Computed values

Calculations on a free-standing 2D crystal of In2SeS with WC (remark: without LO-TO splitting) yield a highest phonon wavenumber at q = 0 (without LO–TO splitting) of 290 cm^-1. Calculations on SbScSe2Te in R3m with PBE+D3(BJ) (remark: without LO-TO splitting) yield a highest phonon wavenumber at q = 0 (without LO–TO splitting) of 255 cm^-1. With MACE-MPA-0 (machine-learned potential), we obtain for TiGe2O6 in C222, orthorhombic (remark: without LO-TO splitting) a highest phonon wavenumber at q = 0 (without LO–TO splitting) of 914 cm^-1. With rigid-ion Morse (force field), we obtain for Ruddlesden-Popper barium orthostannate (remark: without LO-TO splitting) a highest phonon wavenumber at q = 0 (without LO–TO splitting) of 681 cm^-1.